Computed values

Formula	Symmetry	Case	Functional	Quadrupole coupling eQVzz/h of ⁷⁵As [MHz]	Net spin on the atom (in its Voronoi cell) [electrons]
zinc-blende GaAs	F-43m	interstitial Pt, charge +1, spin 1/2, about C1 symmetry, nucleus: As with 4 Ga at 2.46 to 2.54 Å and 1 Pt at 2.62 Å, 4.28 Å from the atom with the most spin	r2SCAN on HSE06 geometries	63.8	0.041